| Compound | System | Method | Remark | Kohn-Sham eigenvalue of the occupied H state minus E_CBM (q = -1) [eV] |
|---|---|---|---|---|
| H interstitial defect in a-In-Ga-Sn-Zn-O (In:Ga:Sn:Zn = 2:1:1:2 at.) | mean over sites | DD-PBE0 | a learned potential made the glass; leaves out levels buried in the valence band, so may be too shallow | -2.66 |